DFT results

## BaBe4O5 (C2/m)
DFT-r2SCAN results
calculated band gap: 4.89 eV

## LiCo2RhO6 (R3)
DFT-r2SCAN results
calculated band gap: 0.00 eV